Calculated properties

We ran LDA on Cs2SnBrCl2I3 (space group Cm) (remark: doubtful: it includes the strain energy of another functional's geometry) and found that its enthalpy of mixing ΔH_mix from the Fmm2 end members Cs2SnCl3I3 and Cs2SnBr3I3 is 0.046 meV per atom.